DFT results

[r²SCAN] amorphous InGaZnO4 of low density (5.24 g/cm³), O atom (bonded to 1 In, 2 Ga and 1 Zn; 3.64 Å from the defect) at an O vacancy (charge +2; the missing O was bonded to 2 In and 1 Zn; nearest metals In at 2.0 Å, In at 2.1 Å, Zn at 2.3 Å, Ga at 3.1 Å and Zn at 3.2 Å) (remark: not checked against measurements; a learned potential made the glass; includes a lasting rearrangement of the glass; without the cell's charged background, about 0.2 eV higher per unit of positive charge; with the core hole its sign may differ): initial-state O 1s binding-energy shift (relative to its element's mean in the defect-free film) = 0.07 eV, initial-state O 1s binding-energy shift (relative to the same atom without the defect) = 0.27 eV